Computed values

Formula  Case  Functional  Remark  C_Q (e²qQ/h) of ⁷¹Ga [MHz]
amorphous Ga-Zn oxide (Ga:Zn = 1:1)  Ga atom (bonded to 4 O at 1.81 to 1.90 Å) (the 3rd highest in coupling of 3 such), defect-free, quenched sample 3  r2SCAN with semicore states  such values missed their lab check; a learned potential made the glass  17.0